Computed values

Q: What does HSE06 hybrid DFT give for V_O + NH near the interface of a-SiO2 on a-InGaZnO4 (model no. 2) (depth in a-InGaZnO4 = 1.3 Å, relative to interface 2) (remark: one site in one model; one charge is only metastable; the glass itself may hold the carrier; the passivant doesn't stay bonded at the defect; the defect moves or rebonds away from this site; includes a wider rearrangement of the stack; an unsure charge correction; this method missed its lab check)?
A: The transition level above valence band of amorphous InGaZnO4 (+5/+4) is 3.03 eV.